When BN [P63/mmc] (+3.6% biaxial strain in the (0001) plane) is calculated with rVV10 (remark: doubtful), the lattice constant c is 6.726 Å. As measured, unstrained BN (hexagonal (h-BN), P63/mmc) has a = 2.504, c = 6.666 Å. We ran GGA-PBEsol on HgZn3S2Se2 [P3m1] and found that its energy of formation is -0.6 eV/atom.